Computed values

Formula & System & Method & Remark & E$_f$ at the most stable site (q = 0) [eV] \\
\hline
an O vacancy in amorphous InGaZnO4 of low density (5.24 g/cm³) & 168-atom sample no. 6, Fermi level at the conduction band minimum, against ½O2 & HISS & a learned potential made the glass; not checked against measurements & 2.64 \\